sinoite (disilicon dinitride oxide), silicon vacancy defect, q = -3, S = 1/2, approximately C1 symmetry
functional: DD-PBE0 on HSE06 geometries
net spin on all the N atoms: 0.96 electrons
net spin on all the O atoms: 0.01 electrons
net spin on all the Si atoms: 0.03 electrons